At the r2SCAN meta-GGA level, MgCd2S2Te [P3m1] (+4.5% biaxial strain parallel to (0001)) shows a lowest optical phonon at the zone centre (negative if imaginary) of 35.37 cm⁻¹.